DFT results

r2SCAN meta-GGA gives Tm6ReO12(21-34) surface (space group R-3) (outermost layer O (out of Tm6ReO12), subsurface Tm6ReO11 (out of Tm6ReO12) and Tm6ReO12, from the bulk band edges) (remark: 4f levels left out) an ionization energy of 4.2 eV.